* monoclinic HfO2 [P21/c], interstitial Mo, net spin 1 μB at charge +3 and 2 μB at charge +2, in a metastable form at charge +2: HISS + one-dimensional multiphonon theory with HSE06 coupling (remark: a lower electronic state was found; other routes probably dominate; such values missed their lab check badly, and real capture can be far faster) direct MPE electron capture cross section at 300 K (initial charge +3) 6.7e-19 cm²